DFT results

* AuIrTe4 in P2/m: r2SCAN+rVV10 crystal density 9.37 g/cm3, signed distance to the hull of all other phases (positive above) -23 meV per atom, cohesion energy 3.77 eV/atom, N(EF) 0.15 per eV per atom
* TaSe5 in Cmcm: r2SCAN+D4 crystal density 6.34 g/cm3, signed distance to the hull of all other phases (positive above) 71 meV per atom, N(EF) 0.24 per eV per atom